initially bare Mo(110), then modified (added F: 4.8 per nm²), recoil ejection of MoF2 from the surface, kick along the outward normal to the group MoF2 as a whole with ligands that it shared with its neighbours, which has 10 Mo-Mo and 4 F-Mo bonds to the surface and whose Mo lies 1.37 Å below the highest atom, 0.84 nm² cell at 0 K, one trajectory after a recoil of 10.04 eV by r2SCAN molecular dynamics → vertical displacement of MoF2 at 161.02 fs 3.50 Å, vertical displacement of MoF2 at 203.51 fs 4.00 Å